Simulation summary

ordered Ge0.25Si0.75O2 in Pmmm, orthorhombic, uniaxially strained by -1.5% along [001] by GGA-PBEsol -> calculated minimum direct band gap 4.038 eV
In2AlP3 in P3m1, trigonal, ε_biax = -1% in the (11-20) plane by GW (G₀W₀@PBE) -> calculated minimum direct band gap 1.751 eV
2H-WSe2, ε_biax = -0.5% in the (0001) plane by GGA-PBE -> calculated minimum direct band gap 1.626 eV; vs lab value: unstrained WSe2 (2H, P63/mmc): smallest direct gap = 1.73 eV
AlB3N2P2 in P3m1, trigonal by rev-vdW-DF2 -> calculated minimum direct band gap 0.695 eV
Pt3S4Se2 in P-3m1, trigonal by rVV10 (remark: doubtful: the gap is so narrow that the bands may be crossed or inverted) -> calculated minimum direct band gap 0.527 eV
Al4SbPAs2 in Pm, monoclinic, -3% (001) biaxial strain, out-of-plane dimension fixed by GGA-PBEsol -> calculated minimum direct band gap 0.320 eV
In4Sb3P in P-43m by r2SCAN+D3(BJ) (remark: doubtful: the gap is so narrow that the bands may be crossed or inverted) -> calculated minimum direct band gap 0.121 eV
GeSb2Se4, sheet by HSEsol -> calculated minimum direct band gap 0.591 eV
Zn7S4Se3 in R3m, rhombohedral, ordered R3m structure with 14% unlike-atom pairs by r²SCAN -> calculated minimum direct band gap 1.950 eV
WSeTe, sheet, +4.5% biaxial strain in its plane by GGA-PBEsol -> calculated minimum direct band gap 1.024 eV
Hf3TiSSe7, sheet, both in-plane lattice constants changed by +1% by LAK -> calculated minimum direct band gap 0.608 eV
Sc2O2Se in I4/mmm, tetragonal by mBJ -> calculated minimum direct band gap 2.902 eV
Ba2HfTiO6 in P4/mmm, tetragonal, pressure: 8 GPa by r²SCAN -> calculated minimum direct band gap 2.490 eV
vacancy-ordered double perovskite Cs2SnCl6 by HSE03 -> calculated minimum direct band gap 3.711 eV; vs lab value: band gap = 3.9 eV (vacancy-ordered double perovskite)
YIn2N3 in C2/c, -4.5% biaxial strain in the (001) plane by GGA-PBEsol -> calculated minimum direct band gap 1.316 eV
Sr2NCl in R-3m, rhombohedral, ε_biax = +1% in the (0001) plane by GGA-PBEsol -> calculated minimum direct band gap 1.792 eV